Computed values

LaSb5O12 (space group R-3m, #166), substitutional bismuth on the antimony site (6-fold site), substituted fraction x = 1/10 by AM05 (remark: doubtful: it includes the strain energy of another functional's geometry) => energy of substitution 2.60 eV
HfZrS3Te (space group P2/m, #10), substitutional scandium on the hafnium site (4-fold site), substituted fraction x = 1/4 by r2SCAN+D3(BJ)-ATM => energy of substitution -0.20 eV
Mg3Nb6O11 (space group P-3m1, #164), substitutional erbium on the niobium site, substituted fraction x = 1/12 by PBEsol => energy of substitution -0.15 eV
NaBC (space group P-6m2, #187), substitutional germanium on the boron site, substituted fraction x = 1/12 by SevenNet-l3i5 (machine-learned potential) => energy of substitution 2.28 eV
GdIr2 (space group Fd-3m), Lu substituting for Gd, 1 in 8 by PET-OMat-S (machine-learned potential) => energy of substitution -0.22 eV
CaY2Au2CuIn3 (space group Cm, #8), substitutional palladium on the gold site, substituted fraction x = 1/6 by r²SCAN => energy of substitution 0.03 eV
α-Sn (space group Fd-3m), Pb substituting for Sn, 1 in 32 by vdW-DF-cx (remark: doubtful: it includes the strain energy of another functional's geometry) => energy of substitution 0.47 eV
AgIn3P2Se2 (space group P-4m2, #115), substitutional lead on the indium site (next to 4 P), substituted fraction x = 1/12 by MS-PBEl (remark: doubtful: it includes the strain energy of another functional's geometry) => energy of substitution 1.45 eV